InGaZnO4 (space group P2/m), Ga on Zn's site next to a vacancy of O, with its cations ordered, on the O site with 3 In + 1 Zn neighbours at a mean 2.12 Å, net spin 1 μB at charge +2 and 0 μB at charge +1, in a metastable form at charge +1 by HSE06 + one-dimensional multiphonon theory (remark: one charge is never the lowest (negative U); the pair isn't bound at some charges; one vibration describes it poorly; near or past the s-wave limit, so it only shows fast capture; such values missed their lab check badly, and real capture can be far faster) => direct nonradiative multiphonon electron capture cross section at T = 300 K, initial charge state +2 2.3e-11 cm², direct nonradiative multiphonon electron capture cross section at T = 150 K, initial charge state +2 5.2e-11 cm², direct nonradiative multiphonon electron capture cross section at T = 450 K, initial charge state +2 1.3e-11 cm², nonradiative electron capture coefficient at 300 K, direct multiphonon emission, for a center initially in charge state +2 0.00053 cm³/s, thermal activation energy of σn near 300 K, electron capture at q = +2 -0.03 eV
MoSi₂ (space group No. 139), substitutional Zn on the Si site by RPBE + defect scattering theory (remark: not checked against measurements; only the initial slope, as a whole at.% may add far less; may not be converged with the cell's size) => average residual resistivity per at.% over crystal directions, dilute limit 42.4 μΩ cm per at.%
reaction [Fe(H₂O)₆]³⁺ + C₂H₃O₂⁻ ⇌ [Fe(C₂H₃O₂)(H₂O)₅]²⁺ + H₂O in aqueous solution, ligand, in any protonation state: acetate by ωB97M-V/SMD//B3LYP-D4 with 12 explicit outer waters (remark: this method missed its lab check; the method's mean absolute error on like measurements is 1.8 log units) => lg K for complex formation at 25 °C 3.1, ΔrG⦵(25 °C) -17.8 kJ/mol
gas-phase elimination of an atomic oxygen anion from COI₂⁻ to leave CI₂ by ωB97M-V//ωB97X-D3(BJ) (remark: not checked against measurements) => dissociation energy at 0 K 8.42 eV
the reaction SiClF* → SiF* + Cl* on Co/Si-terminated CoSi(100) by rev-vdW-DF2 (remark: not checked against measurements) => ΔEr (each adsorbed species calculated separately) 0.17 eV
the gas-phase dissociative electron attachment e⁻ + CH2FBr → CH2F + Br⁻ by ωB97M-V//ωB97X-D3(BJ) (remark: not checked against measurements) => reaction threshold energy from thermochemistry at 0 K -0.35 eV
amorphous SiO₂ surface at a coverage of 4.1 OH per nm², C atom (in C2H5; bonded to 3 H and C) of reacted AlEt3 (split into C4H10Al (on O) and C2H5 (on Si)), θ = 0.69 nm⁻² by HSE06 ΔSCF on r²SCAN+rVV10 geometries (remark: its lab check passed, but had no case like this; one small patch, and a learned potential made the glass; the surface is metastable, as it has a lower form; other products may be lower) => C 1s core-level binding energy (CLBE, from the surface's pre-adsorption vacuum level, aligned to one measured peak) 289.80 eV
hexagonal La₂O₃ (space group No. 164), substitutional Pd on the La site, Δμi = 0 for all elements, relative to the elemental phases by HSE06 hybrid DFT (remark: a hybrid suits this metal reservoir poorly; not checked against measurements) => formation energy E_f of the defect with charge -3 for a Fermi level at the top of the valence band 16.65 eV
thermal ALD of IrAl on Al/Ir-terminated IrAl(110) from Ir(EtCp)(cod), then Al(CH3)3, doses: 10 Pa for 2 s then 100 Pa for 10 s, with 5 s purges, cod: 1,5-cyclooctadiene by a mean-field microkinetic model on optB88-vdW//rev-vdW-DF2 (worse than guessing on published processes) (remark: this model missed its lab check; the model has no sink for the precursor's carbon, so any that stays limits growth; no growth of IrAl, with solid C favoured; that may be false, as this functional puts deposition too far uphill; not yet steady) => net GPC (Al, 300 °C) 0.073 atoms/nm², net GPC (Ir, 300 °C) 0.00 atoms/nm², net GPC (Al, 400 °C) 0.017 atoms/nm², net GPC (Ir, 400 °C) 0.00 atoms/nm²
H_i near the a-HfO₂/a-InGa₃Zn₂O₈ interface, site in a-InGa₃Zn₂O₈ at 3.3 Å from interface no. 2, coordinated by 1 O in the +1 state and by 1 O in the -1 state by HISS (remark: one site in one model; shallow levels aren't counted; includes a wider rearrangement of the stack; its depth differs with its charge) => stable charge state across the a-InGa₃Zn₂O₈ band gap 1 e
Ru (0001), bare, reaction MoO2Cl2 → MoO2Cl* + Cl* at a full inhibitor layer of butylphosphonic acid (bound by BuPO3H2 → PC4H10O3* + ½ H2; 5.7 per nm²), lateral cell area: 1.57 nm² by rev-vdW-DF2//r²SCAN+rVV10 (remark: not checked against measurements; includes a rearrangement of the surface; the inhibitors move aside, over an unknown barrier; the reference layer relaxed to a lower form) => ΔE, separated reactants → adsorbed products -0.29 eV
fluorinated α-Al2O3(1-102), with 8.2 terminal F and 8.2 bridging F per nm², etch step *AlF3 + HF(g) → *AlF3-F + H (on 1 O) (HF splitting its H-F bond), periodic slab with a lateral area of 1.22 nm² by r²SCAN+rVV10 (remark: not checked against measurements; a higher saddle may lie on the way; a lower path may exist; a surface atom is also pulled from its site; the saddle covers only a later part of the step; the surface is metastable, as it has a lower form) => E(TS) − E(adsorbed reactants) 2.66 eV, ΔETS vs. isolated reactants 1.11 eV
Si-H bond oxidation by ClO⁻ in water (Si cluster model Si(SiH₃)₃-H), concerted oxidation pathway, an alternative to the lowest one located, 3 additional explicit waters, etchant concentration 1 mol/L by DLPNO-CCSD(T)/CBS//B3LYP-D4 plus ωB97M-V/SMD solvation (remark: this method missed its lab check) => Δ‡G at 25 °C (greatest increase from the reactants or any preceding local minimum) 94.0 kJ/mol
SF₆ adsorbed on Ir(111)-(2×2)-O with 0.25 ML O in fcc hollows, molecularly adsorbed at 0.98 per nm² by vdW-DF2 (remark: not checked against measurements) => adsorption energy E_ads (negative = exothermic) -0.27 eV
isolated neutral Ne–In diatomic system, most stable electronic state found by scalar-relativistic r²SCAN => HOMO level at 1.8 Å separation -2.84 eV, HOMO level at 2 Å separation -2.87 eV, HOMO level at 2.2 Å separation -2.91 eV, HOMO level at 2.4 Å separation -2.95 eV, HOMO level at 2.6 Å separation -2.98 eV, HOMO level at 2.8 Å separation -3.00 eV
a-Ta₂O₅ with a surface OH coverage of 4.7 per nm², H2 adsorbed on a full inhibitor layer of butanethiol (bound by BuSH + OH* → C4H9S* + H2O; 3.1 per nm²), 1.27 nm² slab cell, gas phase at 10 Pa by transition-state theory on rev-vdW-DF2//r²SCAN+rVV10 (remark: r2SCAN+rVV10 missed its lab check on layers' densities and losses; one patch of a glass that a learned potential made; the slab has a lower form) => log10 of the fractional coverage of physisorbed or chemisorbed intact molecules in equilibrium with the gas at 250 °C, not counting reactions -8.9